{"compound": "amorphous SiO2 with 4.1 OH per nm²", "system": "etch step (*O)2SiF2 + H2(g) → (*O)SiHF2 + *OH (H2 breaking the Si-O back bond; once the site has reacted with 1 HF), at the Si that starts bonded to F at 1.57, F at 1.58, O at 1.60 and O at 1.61 Å, whose 1.61 Å bond breaks, 1.45 nm² cell", "method": "RPBE//r2SCAN+rVV10", "remark": "not checked against measurements; one patch of a glass that a learned potential made; one site of one small amorphous model; the surface is metastable, as it has a lower form", "adsorption energy before reaction (negative if bound) [eV]": 0.01, "reaction energy (from the separated reactants to the product) [eV]": 0.69, "reaction energy (from the separated reactants to the product, at the best site found) [eV]": 0.61}
{"compound": "H-terminated Si(111) with one H per top-layer Si atom", "system": "etch step (*Si)SiH2Cl + H2O(g) → *SiH + SiH2Cl(OH)(g) (H2O breaking the last Si-Si back bond), 1.15 nm² cell", "method": "r2SCAN+rVV10", "remark": "not checked against measurements", "adsorption energy before reaction (negative if bound) [eV]": -0.20, "reaction energy (from the separated reactants to the separated products) [eV]": -0.70, "reaction energy (from the separated reactants to the adsorbed products, before desorption) [eV]": -0.88, "desorption energy of the gaseous product [eV]": 0.18}
{"compound": "H-passivated In0.5Ga0.5P(001) with a 2×2 reconstruction", "system": "reaction InCH3(g) + H* → InH(CH3)* (insertion in a surface bond) at a surface P atom, one H on each dimer, 1.28 nm² cell", "method": "rev-vdW-DF2//r2SCAN+rVV10", "remark": "not checked against measurements; one random arrangement of the alloy", "adsorption energy before reaction (negative if bound) [eV]": -0.74, "reaction energy (from the separated reactants to the product) [eV]": -0.97}
{"compound": "a-Si3N4 with 4.3 NH2/nm² and 4.3 NH/nm²", "system": "etch step (*N)2SiF2 + H2O(g) → (*N)SiF2(OH) + *NH (H2O breaking the Si-N back bond; once the site has reacted with 1 HF; the site also has a dative bond to *NH), at the Si that starts bonded to F at 1.64, F at 1.68, N at 1.86, N at 1.96 and N at 1.97 Å, whose 1.96 Å bond breaks, 1.16 nm² cell", "method": "rev-vdW-DF2//r2SCAN+rVV10", "remark": "not checked against measurements; one patch of a glass that a learned potential made; one site of one small amorphous model; the surface is metastable, as it has a lower form", "adsorption energy before reaction (negative if bound) [eV]": -0.70}